First-principles data

wolframite-type InVO4 (space group P2/c), bromine at the oxygen position (2-fold site), 1/16 substitution by r²SCAN+rVV10 (remark: doubtful: it includes the strain energy of another functional's geometry) → substitution energy E_sub 2.98 eV